Computed values

a shorted capacitor of wurtzite Al0.67Sc0.33N (0001) between W(110) electrodes, 8 cation planes thick, ordered alloy with zigzag chains of the rarer cation, bcc W strained to fit the film, abrupt single-domain model, with 2/3 N added for each outermost cation at its top interface, polarized toward the top interface
functional: LDA on r2SCAN+rVV10 geometries
remark: not checked against measurements
out-of-plane electric field E_z inside the film (negative if antiparallel to P): 5.6 MV/cm

SiC in P6_3mc, carbon interstitial at the 90-degree C-core basal-plane Shockley partial, 4H polytype, Burgers vector 1/3⟨1-100⟩, line along ⟨11-20⟩, glide plane (0001), core structure: glide set, with the single-period reconstruction, one defect per 12.3 Å of line
functional: HSE06 on r2SCAN geometries
remark: the same calculation in r2SCAN missed its lab check in Si; may include the metastable core's own relaxation
E_b to the dislocation (E_b > 0 attractive), E_F − E_VBM = 0.51 eV: 4.86 eV
E_b to the dislocation (E_b > 0 attractive), E_F − E_VBM = 2.61 eV: 5.98 eV

α-Ge, substitutional Hg dopant (Hg_Ge), at the measured lattice, charge 0, spin 1, about C3v symmetry, nucleus: Ge with 4 Ge at 2.44 to 2.45 Å, 6.24 Å from the atom with the most spin, mean of 3 alike
functional: hybrid DFT (HSE06)
remark: the ground state is unsure; probably depends on the cell's size; sensitive to the k-mesh; the isotropic part lacks core polarization
isotropic ⁷³Ge hyperfine constant: -1.39 MHz
anisotropic ⁷³Ge hyperfine coupling constant b (A∥ = a + 2b): -0.71 MHz

trimethylsilylated α-cristobalite SiO2(101) (2.4 OSiMe3/nm², 2.4 OH/nm²), F atom (bonded to Si; one of 2 alike) of intact adsorbed SiF2, adsorbate coverage of 0.61 per nm²
functional: PBEsol ΔSCF on r2SCAN+rVV10 geometries
remark: not checked against measurements; one of several forms of this termination; at best metastable, as a reacted form is lower
F 1s XPS chemical shift referenced to the F atom bonded to Si in the free SiF2 molecule: -2.62 eV

reaction Ru(EtCp)(dmpd)* → Ru(EtCp)* + dmpd* on Ru(10-15) precovered with 5.9 O per nm², 1.69 nm² cell, dmpd: 2,4-dimethylpentadienyl
functional: RPBE//rev-vdW-DF2
remark: the barrier may be far too high, as the path may not begin at the reactant's lowest pose; the layer rearranges into a higher form than its reference, and a lower one may exist; the search may have missed a lower arrangement of the layer
E_TS relative to the gas-phase reactant: 0.44 eV

SiH3CH3* → CH3* + SiH3* on tetragonal MoSi2(112) (Si-terminated) with 4.0 N(CH3)2/nm² preadsorbed, 1.24 nm² of surface per periodic cell
functional: harmonic transition-state theory on r2SCAN+rVV10//rev-vdW-DF2
remark: the same calculation in rev-vdW-DF2 missed its lab check on clean surfaces' barriers; the barrier may be too low, as DFT didn't follow the whole path
log10 k_f(200 °C) in s⁻¹: -7.1
log10 k_f(300 °C) in s⁻¹: -3.6
log10 k_f(400 °C) in s⁻¹: -1.1
log₁₀ of the reaction probability per gas-surface collision at 300 °C, without blocking by the layer: -16.2

zincblende GaAs in F-43m, S-O pair (S_As–O_As), charge +1, spin 1/2, about Cs symmetry, nucleus: O with 3 Ga at 2.01 Å, part of the defect, 3.01 Å from the atom with the most spin
functional: hybrid DFT (HSE06)
remark: this charge is never the stable one
integrated p spin density inside the atomic PAW sphere: 0.033 electrons

gas-phase silylation reaction RhCl3 + SiHCl3 → Rh(SiCl3)Cl2 + HCl
functional: transition-state theory with Eckart tunneling on CCSD(T)//ωB97X-D3(BJ)
remark: not checked against measurements; a ground state's spin is unsure; overstated, as the saddle lies below the reactants; its basis overbinds saddles with such heavy atoms, so the barrier is probably too low
log10(k_∞/cm³ molecule⁻¹ s⁻¹) at 100 °C: -9.6
log10(k_∞/cm³ molecule⁻¹ s⁻¹) at 200 °C: -9.6
log10(k_∞/cm³ molecule⁻¹ s⁻¹) at 300 °C: -9.6
log10(k_∞/cm³ molecule⁻¹ s⁻¹) at 400 °C: -9.7

the reaction Ti(N(CH3)2)2Cl2* → Ti(CH3NCH2)(N(CH3)2)Cl2* + H* on Al-terminated γ-TiAl(110) precovered with 3.7 CH3CH(CH2)CH3 per nm², 1.37 nm² cell
functional: rev-vdW-DF2
remark: the barrier may be too high, as the path starts above the reactants' lowest state; the surface itself rearranges; the layer rearranges into a higher form than its reference, and a lower one may exist; may include a further rebuilding of the surface
C-H bond length in the transition state (breaking bond): 2.13 angstrom
imaginary frequency of the transition state (magnitude, rigid slab): 73 cm⁻¹
q_Bader(ads) at the TS: -0.51 e
zero-point vibrational energy correction to the forward reaction barrier: -0.17 eV

Ge at the Cu/TaN coincidence phase boundary, (111) plane of Cu against the Ta-terminated (0001) plane of WC-type TaN, Γ = 1/0.66 atoms/nm², 4:3 interface supercell, twisted by 30°, TaN lattice strained -0.6% and -0.6%
functional: DFT (PBEsol)
remark: the same calculation in r2SCAN missed its lab check; an idealized interface, with no sites tried inside the TaN; the conductor would break within itself first
Rice-Wang change in cleavage work per impurity atom (negative when embrittling), impurity left on the Cu side of the cleaved interface: -0.39 eV

hexagonal La2O3, vacancy-Sr pair (V_O–Sr_La), charge -1, on the O site with 6 La at 2.73 Å, atom: O with 3 La at 2.33 to 2.40 Å and 1 Sr at 2.45 Å, 2.4 Å from the defect
functional: DFT (r2SCAN)
remark: leaves out electrons in basins with no nucleus
ground-state q_Bader(O): -1.39 e
Δq_Bader(O) relative to the pristine bulk: -0.03 e

amorphous Si3N4 with 4.3 F and 4.3 NH per nm², etch step (*N)SiF3 + Cl(g) → *N• + SiClF3(g) (Cl• breaking the last Si-N back bond, from the Si side; once the site has reacted with 2 HF), initial Si site coordination: 3 F at 1.57/1.58/1.58 Å + 1 N at 1.67 Å, A_cell = 1.16 nm²
functional: transition-state theory on rev-vdW-DF2//r2SCAN+rVV10
remark: r2SCAN+rVV10 missed its lab check on barriers; a higher saddle may lie on the way; its edge-sharing tetrahedra may be unusually reactive; one patch of a glass that a learned potential made; one site of one small amorphous model; semilocal DFT tends to lower or remove radicals' barriers; the products lie above the transition state; the surface is metastable, as it has a lower form
log10 k_ads→TS (s⁻¹) at 25 °C, adsorbed state as reactant: -5.8
log10 k_ads→TS (s⁻¹) at 250 °C, adsorbed state as reactant: 2.2
log10 k_ads→TS (s⁻¹) at 600 °C, adsorbed state as reactant: 6.4

monoclinic HfO2, H-Y pair (H_i–Y_Hf), spin magnetic moments of 0 and 1 μB in charge states 0 and -1, respectively
functional: DD-r2SCAN
remark: one charge is never the lowest (negative U); the host also self-traps holes; such values missed their lab check
FWHM at 0 K of the luminescence from hole capture by a centre of charge -1: 0.55 eV

thermal ALD of CuAl on Al/Cu-terminated η2-CuAl(001) (axes b < c < a) from Cu(hfac)2, then AlCl3, then H2, doses: 10 Pa for 2 s then 100 Pa for 10 s then 100 Pa for 10 s, with 5 s purges, hfac: hexafluoroacetylacetonate
functional: a mean-field microkinetic model on optB88-vdW//rev-vdW-DF2 (worse than guessing on published processes)
remark: this model missed its lab check; the precursor already loosens a ligand as it lands; the model has no sink for the precursor's carbon, so any that stays limits growth; saturation is unsure, as dense layers rebuild the surface; no growth of CuAl; that may be false, as this functional puts deposition too far uphill
net growth per cycle (GPC) of Al at 400 °C: 0.00 atoms/nm²
net growth per cycle (GPC) of Cu at 400 °C: 0.00 atoms/nm²

an adatom of Ni on free-standing monolayer WS2 (2H) under 2% biaxial tension
functional: hybrid DFT (HSE06)
remark: not checked against measurements
binding energy of the free neutral atom to the sheet (positive if bound): 1.73 eV

single Mo adatom on Cu(111) with 0.25 ML Mn substituted into the top layer
functional: r2SCAN+rVV10
remark: not checked against measurements; the search for paths was incomplete; functionals disagree on its spin; the added element's arrangement is assumed
E_a for hopping along the fast-diffusion direction: 0.037 eV

Al(CH3CH(CH2)CH3)F adsorbed on Al-terminated D023-ZrAl3(110)
functional: optB88-vdW//rev-vdW-DF2
remark: the same calculation in rev-vdW-DF2 missed its lab check
formation energy referenced to solid Al and gas-phase CH4, HF and H2: -0.36 eV

monolayer MoSe2 with an adsorbed Pt_2 cluster, putative global minimum, unreacted with the surface
functional: HSE06+D3(BJ)//r2SCAN+rVV10
remark: the same calculation in r2SCAN+rVV10 missed its lab check; the flat form isn't level
average adatom–adatom binding energy per atom of the cluster, isolated-adatom reference (positive = attractive): 0.04 eV
dissociation energy for loss of one atom as an isolated adatom: 0.09 eV
E_b/n relative to isolated gas-phase atoms (positive = bound): 2.99 eV

thermal ALD CoSi2 (substrate: CoSi2(110), termination: Co/Si, pulse order: Co(iPr-dad)2, SiH4), doses: 10 Pa for 2 s then 100 Pa for 10 s, with 5 s purges, iPr-dad: 1,4-diisopropyl-1,4-diazabutadiene
functional: a mean-field microkinetic model on optB88-vdW//rev-vdW-DF2 (worse than guessing on published processes)
remark: this model missed its lab check; the model has no sink for the precursor's carbon, so any that stays limits growth; no growth of CoSi2, with solid SiC favoured; that may be false, as this functional puts deposition too far uphill
net growth per cycle (GPC) of Co at 300 °C: 0.00 atoms/nm²
net growth per cycle (GPC) of Si at 300 °C: 0.00 atoms/nm²
net growth per cycle (GPC) of Co at 400 °C: 0.00 atoms/nm²
net growth per cycle (GPC) of Si at 400 °C: 0.00 atoms/nm²

three-N-backbonded Ga dangling bond plus NH2 near the interface between Si3N4 and the polar faces of GaN, in the GaN, 0.6 Å away from interface 1 with Si3N4, gallium face (0001)
functional: HISS
remark: one site in one model; the site was built around H, so may be tight; a lower structure may be missing; its depth differs with its charge; not checked against measurements
passivation ΔE referenced to molecular N2 and H2, midgap Fermi level of GaN, negative if exothermic: -0.59 eV
passivation reaction energy (negative if exothermic) from NH3, releasing 1/2 H2, Fermi level at mid-gap of GaN: 0.63 eV

single As vacancy near where Al2O3 meets the Ga-terminated (001) face of GaAs, 1.7 Å into the GaAs from interface 1, the upper cation-terminated (001) face of GaAs against Al2O3, at a site bonded to 4 Ga, Fermi level at the VBM of GaAs, against grey As
functional: hybrid DFT (HSE06)
remark: one site in one model; includes a wider rearrangement of the stack; not converged with the cell's size; not checked against measurements
defect formation energy in charge state -1: 4.02 eV

the reaction TiCpCl3* + H* → TiCl3* + CpH* on Si/Ti-terminated Ti5Si3(0001)
functional: harmonic transition-state theory on RPBE//rev-vdW-DF2
remark: the program warned about an electronic state; a much lower path may exist; DFT didn't follow the whole path
log10(k_f/s⁻¹) at 200 °C, per site at unit coverages: -15.8
log10(k_f/s⁻¹) at 300 °C, per site at unit coverages: -10.7
log10(k_f/s⁻¹) at 400 °C, per site at unit coverages: -7.0
300 °C reverse rate constant per site at unit coverages, log10(k/s⁻¹): -10.0

Pt(CH2CHCH2)2 adsorbed on Si-terminated PtSi(011) (axes b < a < c) precovered with 3.8 CH2CHCH2 per nm², 1.58 nm² of surface per periodic cell
functional: rev-vdW-DF2
remark: this method missed its lab check on clean surfaces; the layer rearranges into a higher form than its reference, and a lower one may exist
binding energy to the surface (negative if bound): -2.36 eV
adsorption energy difference from the bare surface (positive if weaker): 1.52 eV

zincblende ZnS in F-43m, migration of the Cl interstitial, path: the lowest for long-range travel, charge +1
functional: hybrid DFT (HSE06)
remark: a rival form or path lies close; not checked against measurements
lowest principal value of the migration dipole tensor, P_saddle − ⟨P_ground⟩ with the ground state averaged over its orientations (positive when it dilates the lattice): -1.9 eV
second-largest eigenvalue of the migration dipole tensor P_sad − ⟨P_gs⟩, ground state averaged over its orientations, positive sign for dilation: -1.3 eV
max. principal value of the migration dipole tensor, transition state minus orientational average of the ground state (> 0 for expansion): 2.2 eV

clean (0001) surface of cobalt, surface Co atom (bonded to 9 Co, and to Al and Cl of the adsorbate; 0.1 Å above the adsorbate-free surface's top heavy atom) beside the adsorbed product of the step AlCl3 → AlCl2* + Cl*, adsorbate coverage of 1.19 per nm²
functional: PBEsol ΔSCF on r2SCAN+rVV10 geometries
remark: its lab check passed, but had no case like this; the product may have lower forms; about the mean of a spin-split line
Co 2p3/2 CLS relative to the substrate component: -0.23 eV

formation of RhH(SH)Cl3 from RhCl3 and H2S by gas-phase oxidative addition
functional: ωB97M-V//ωB97X-D3(BJ)
remark: this method missed its lab check on transition metals' reaction enthalpies; a ground state's spin is unsure; a species has a lower, rearranged form
enthalpy of reaction at 298 K: 19.3 kJ/mol
Gibbs free energy change for the reaction at 100 °C and 1 bar: 70.4 kJ/mol
Gibbs free energy change for the reaction at 200 °C and 1 bar: 83.8 kJ/mol
Gibbs free energy change for the reaction at 300 °C and 1 bar: 96.8 kJ/mol
Gibbs free energy change for the reaction at 400 °C and 1 bar: 109.5 kJ/mol

individual Bi atom on the (211) surface of Mo
functional: r2SCAN+rVV10
remark: the slab's magnetism may be an artefact
energy change for site exchange with a surface atom: 1.640 eV

initially bare tetragonal SrTiO3(001), SrO-ended, after adsorbing 0.8 HCl per nm², 1.21 nm² cell
functional: r2SCAN+rVV10
VBM of the upper half of the slab vs. vacuum: -5.21 eV
LUMO level of the upper half of the slab relative to vacuum: -2.71 eV

hydroxyl-terminated alpha-Al2O3(0001) with 5.1 terminal and 5.1 bridging OH groups per square nanometer, surface Al atom (bonded to 4 O, and to O of the adsorbate; 1.6 Å below the adsorbate-free surface's top heavy atom) beside intact adsorbed MeOH, adsorbate coverage of 0.73 per nm²
functional: r2SCAN+rVV10
remark: a bond of the surface opens
shortest Al–O bond: 1.73 angstrom
largest bonded Al–O distance: 1.93 angstrom
substrate–adsorbate bond distance d(Al–O): 1.97 angstrom

Nb at the Σ5 (310)[001] symmetric tilt grain boundary in fcc Ir, substituting for Ir 2.9 Å from the boundary plane, one solute atom per 0.94 nm²
functional: DFT (r2SCAN)
remark: this method missed its lab check
segregation energy ΔE_seg from a bulk Ir substitutional site (negative if bound): 0.11 eV

HfO2/SiO2 on strained Si0.75Ge0.25(001) lattice-matched in plane to Si, O atom (bonded to 2 Si at 1.61 to 1.63 Å with an angle of 148°; 2.1 Å from the defect's centre; at the Si0.75Ge0.25/SiO2 interface at the channel's lower face) at a Si dangling bond (backed by two Ge and one O) with added Cl (charge 0; 0.5 Å into the amorphous SiO2 from the Si0.75Ge0.25/SiO2 interface at the channel's lower face) in a stack
functional: HSE06 ΔSCF
remark: atoms' shifts narrowly missed their lab check; one small model of the interface; the alloy is an ordered stand-in
O 1s binding energy shift with respect to the same atom without the defect: 0.08 eV

C in Fd-3m, C-Sn pair (C_i–Sn_C), charge -2, Cs symmetry, local vibrational mode: the 4th highest of 6 found about its light atoms, mostly of atoms other than the defect's C
functional: DFT (r2SCAN)
remark: the defect has a further local mode, which wasn't calculated
modal kinetic energy fraction (one C at 1.32 Å from the defect C): 0.46
mode kinetic energy fraction on the top contributor of 3 nearby C atoms: 0.15
mode kinetic energy fraction on the 2nd-largest contributor of 3 nearby C atoms: 0.14
modal kinetic energy fraction (one C at 1.38 Å from the defect C): 0.05
normalised kinetic energy distribution (KED) weight of the C atom contributing 3rd most to the mode out of 3 nearby: 0.04